DD-r²SCAN gives W_Ga in GaN (net spin 1 μB at charge +2 and 2 μB at charge +1) a mass-weighted displacement ΔQ between charge states +2 and +1 of 1.25 amu^½ Å and a maximum ionic displacement between the +2 and +1 charge states of 0.09 Å.
HISS predicts that Ge on Si's site next to a vacancy of N in beta-Si3N4 (P63/m) (on the N site with 3 Si neighbours at a mean 1.73 Å, net spin 0 μB at charge +3 and 1 μB at charge +2) (remark: one charge is never the lowest (negative U)) has a mass-weighted displacement ΔQ between charge states +3 and +2 of 5.98 amu^½ Å and a maximum ionic displacement between the +3 and +2 charge states of 0.67 Å.
DD-r²SCAN gives the N_Ge-V_Ge associate in Ge (net spin 1 μB at charge 0 and 0 μB at charge -1) (remark: the spin is unsure; depends on the cell's size) a mass-weighted displacement ΔQ between charge states 0 and -1 of 2.85 amu^½ Å and a maximum ionic displacement between the 0 and -1 charge states of 0.22 Å.
DD-r²SCAN gives As_O in beta-Ga2O3 (on the O site with 3 Ga neighbours at a mean 1.87 Å, net spin 1 μB at charge +2 and 0 μB at charge +1, in a metastable form at charge +2) (remark: one charge is never the lowest (negative U)) a mass-weighted displacement ΔQ between charge states +2 and +1 of 2.92 amu^½ Å and a maximum ionic displacement between the +2 and +1 charge states of 0.16 Å.
HSE gives Se on O's site in monoclinic HfO2 (P21/c) (on the O site with 4 Hf neighbours at a mean 2.20 Å, net spin 1 μB at charge +5 and 0 μB at charge +4) (remark: it has rearranged away from the named sites; one charge is never the lowest (negative U); an unsure charge correction) a mass-weighted displacement ΔQ between charge states +5 and +4 of 2.62 amu^½ Å and a maximum ionic displacement between the +5 and +4 charge states of 0.12 Å.
DD-r²SCAN predicts that the B_Si-Ni_i associate in Si (net spin 1 μB at charge 0 and 0 μB at charge -1) has a mass-weighted displacement ΔQ between charge states 0 and -1 of 1.73 amu^½ Å and a maximum ionic displacement between the 0 and -1 charge states of 0.17 Å.
HSE gives an interface-adjacent O vacancy in the SiO2/4H-SiC(11-20) heterostructure (4.0 Å into the amorphous SiO2 from interface 2, at a site bonded to 2 Si) (remark: one site in one model; not converged with the cell's size; this method missed its lab check; includes rebonding) a mass-weighted displacement ΔQ between charge states +2 and 0 of 17.1 amu^½ Å.
DD-r²SCAN predicts that Os_Si in low quartz (SiO2) (net spin 3 μB at charge -1 and 2 μB at charge -2, in a metastable form at charge -1) has a mass-weighted displacement ΔQ between charge states -1 and -2 of 17.93 amu^½ Å and a maximum ionic displacement between the -1 and -2 charge states of 1.37 Å.
DD-r²SCAN gives B_i in 4H-SiC (net spin 1 μB at charge +2 and 0 μB at charge +1) a mass-weighted displacement ΔQ between charge states +2 and +1 of 1.03 amu^½ Å and a maximum ionic displacement between the +2 and +1 charge states of 0.18 Å.
r²SCAN predicts that O_N in zinc-blende BN (net spin 0 μB at charge +1 and 1 μB at charge 0) (remark: one charge is never the lowest (negative U)) has a mass-weighted displacement ΔQ between charge states +1 and 0 of 1.43 amu^½ Å and a maximum ionic displacement between the +1 and 0 charge states of 0.31 Å.
HSE gives interstitial O near the interface of HfO2/SiO2 on Si(110) (0.7 Å into the amorphous SiO2 from interface 3, the second interface of SiO2 with HfO2, bonded to 1 Hf + 1 O at charge 0, bonded to 3 Hf at charge -2) (remark: one site in one model; one charge is only metastable; a lower state of another sort isn't counted; the defect moves or rebonds away from this site; its depth differs with its charge; this method missed its lab check; includes rebonding) a mass-weighted displacement ΔQ between charge states -1 and -2 of 16.6 amu^½ Å.
HISS predicts that V_Zr in monoclinic ZrO2 (net spin 1 μB at charge -3 and 0 μB at charge -4) (remark: one charge is never the lowest (negative U)) has a mass-weighted displacement ΔQ between charge states -3 and -4 of 2.89 amu^½ Å and a maximum ionic displacement between the -3 and -4 charge states of 0.28 Å.
DD-r²SCAN gives Mn_i in zinc-blende Si0.5Ge0.5 (F-43m, No. 216) (an ordered alloy, net spin 4 μB at charge +1 and 3 μB at charge 0) (remark: the spin is unsure) a mass-weighted displacement ΔQ between charge states +1 and 0 of 1.69 amu^½ Å and a maximum ionic displacement between the +1 and 0 charge states of 0.09 Å.
HSE gives an N dangling bond (back-bonded to two Si) near the SiO2/Si3N4 interface (6.0 Å into the amorphous Si3N4 from interface 2) (remark: one site in one model; the glass itself may hold the carrier; this method missed its lab check; includes rebonding) a mass-weighted displacement ΔQ between charge states +1 and 0 of 6.1 amu^½ Å.
r²SCAN gives Os_C in cubic diamond (C) (net spin 1 μB at charge +1 and 0 μB at charge 0) (remark: one charge would lose its carrier to a band) a mass-weighted displacement ΔQ between charge states +1 and 0 of 0.21 amu^½ Å and a maximum ionic displacement between the +1 and 0 charge states of 0.01 Å.
HISS predicts that Rh_Ga in InGaZnO4 (P2/m, No. 10) (with its cations ordered, net spin 1 μB at charge +1 and 2 μB at charge 0) has a mass-weighted displacement ΔQ between charge states +1 and 0 of 2.81 amu^½ Å and a maximum ionic displacement between the +1 and 0 charge states of 0.28 Å.
HSE predicts that an O vacancy near the interface between monoclinic HfO2(001) and amorphous SiO2, HfO2 on top (2.5 Å into the monoclinic HfO2 from interface 1, at a site bonded to 4 Hf) (remark: one site in one model; this method missed its lab check; includes rebonding) has a mass-weighted displacement ΔQ between charge states +2 and 0 of 13.0 amu^½ Å.
HSE predicts that interstitial oxygen near the interface between amorphous Al2O3 and the underlying amorphous InGa3Zn2O8 (1.6 Å into the amorphous InGa3Zn2O8 from interface 2, bonded to 1 O at charge +2, bonded to 2 Ga + 1 Zn at charge -2) (remark: one site in one model; a metastable level; the glass itself may hold the carrier; includes a wider rearrangement of the stack; this method missed its lab check; includes rebonding) has a mass-weighted displacement ΔQ between charge states 0 and -1 of 8.1 amu^½ Å.